Calculated properties

Compound  Symmetry  Case  Functional  Remark  Isotropic hyperfine parameter a for ²⁷Al [MHz]  Axial part b of the aluminum-27 hyperfine interaction (A∥ = A<sub>iso</sub> + 2b) [MHz]
wurtzite AlN  P63mc  C on N's site next to a vacancy of N, charge +1, spin 1/2, about Cs symmetry, nucleus: Al with 4 N at 1.87 to 1.91 Å, 2.98 Å from the atom with the most spin, mean of 2 alike  hybrid DFT (HSE06)  rough, as it's sensitive to the k-mesh; the isotropic part lacks core polarization  8.64  0.57
sapphire (alumina)  -  As replacing O, charge 0, spin 1/2, about C2 symmetry, nucleus: Al with 5 O at 1.78 to 2.18 Å, 2.28 Å from the atom with the most spin, mean of 2 alike  PBEsol on HSE06 geometries  the isotropic part lacks core polarization  70.7  6.23